Calculated properties

rVV10 gives 1T-hafnium disulfide in P-3m1 a calculated lowest direct band-gap energy E<sub>dir</sub> of 1.830 eV.

hybrid DFT (HSE06) predicts that InAl<sub>3</sub>Bi<sub>4</sub> in Cm (in the InAl<sub>3</sub>Sb<sub>4</sub> lattice) has a calculated lowest direct band-gap energy E<sub>dir</sub> of 0.367 eV.

hybrid DFT (HSE06) predicts that CaZn<sub>2</sub>PI<sub>3</sub> in Pm has a calculated lowest direct band-gap energy E<sub>dir</sub> of 3.357 eV.

HSE12 predicts that cesium titanium iodide in Fm-3m has a calculated lowest direct band-gap energy E<sub>dir</sub> of 2.330 eV.

GW (G₀W₀@HSE06) gives ScAlN<sub>2</sub> in P-4m2 (biaxially strained by +2% in the (001) plane) a calculated lowest direct band-gap energy E<sub>dir</sub> of 4.655 eV.

hybrid DFT (HSE06) gives Al<sub>2</sub>NP in Pmn2<sub>1</sub> (at 3 GPa) a calculated lowest direct band-gap energy E<sub>dir</sub> of 1.149 eV.

hybrid DFT (HSE06) gives TiNiGe in Pnma (+1% uniaxial deformation along [010]) (remark: doubtful: the k-points may have missed a band edge, or a crossing of bands) a calculated lowest direct band-gap energy E<sub>dir</sub> of 0.372 eV.

GW (G₀W₀@HSE06) gives SnSi<sub>3</sub> in R3m (biaxially strained by +1.6% in the (0001) plane) a calculated lowest direct band-gap energy E<sub>dir</sub> of 0.984 eV.